Simulation summary

With DFT (r2SCAN), we obtain for K2MnH9 (space group P-62m) a hole mass (in the ab plane) of 10 m_e and a hole mass (along c) of 3.6 m_e.
With r2SCAN+rVV10, we obtain for Sr2HgAs2 (space group Cmc21) a hole mass (along a) of 0.15 m_e, a hole mass (along b) of 0.70 m_e and a hole mass (along c) of 1.2 m_e.
Calculations on CuLi6O4 (space group P4_2/nmc) with DFT (r2SCAN) yield a hole mass (in the ab plane) of 2.6 m_e and a hole mass (along c) of 35 m_e.
Calculations on CuLi4Ni3O8 (space group C2/m) with r2SCAN+U yield a hole mass (at 20° from the normal to the bc plane) of 0.93 m_e, a hole mass (along b) of 2.2 m_e and a hole mass (at 20° from c) of 4.2 m_e.
With r2SCAN+rVV10, we obtain for Tl3AgS2 (space group C2/m) a hole mass (at 19° from c) of 0.33 m_e, a hole mass (along b) of 1.6 m_e and a hole mass (at 19° from the normal to the bc plane) of 2.0 m_e.
With DFT (r2SCAN), we obtain for La3O7Ta (space group Cmmm) a hole mass (along c) of 1.2 m_e, a hole mass (along a) of 2.3 m_e and a hole mass (along b) of 3.6 m_e.
Calculations on Cl6NaRb2Y (space group P2_1/c) with r2SCAN+rVV10 yield a hole mass (normal to the ab plane) of 3.9 m_e, a hole mass (along b) of 7.0 m_e and a hole mass (along a) of 7.1 m_e.
With DFT (r2SCAN), we obtain for SrTmNpO6 (space group P-31c) a hole mass (in the ab plane) of 6.4 m_e and a hole mass (along c) of 3.4 m_e.
Calculations on Rb3Pm2HoTe6 (space group C2/m) with r2SCAN+rVV10 yield a hole mass (along b) of 0.38 m_e, a hole mass (along a) of 0.38 m_e and a hole mass (normal to the ab plane) of 2.4 m_e.
Calculations on CaGeO6Se (space group P312) with DFT (r2SCAN) yield a hole mass (in the ab plane) of 11 m_e and a hole mass (along c) of 6.3 m_e.
With r2SCAN+rVV10, we obtain for AgPtH2Cl8 (space group C2/m) a hole mass (along b) of 1.5 m_e and a hole mass (along a) of 2.1 m_e.
Calculations on AcKSSe (space group R3m) with r2SCAN+rVV10 yield a hole mass (in the ab plane) of 1.4 m_e and a hole mass (along c) of 3.7 m_e.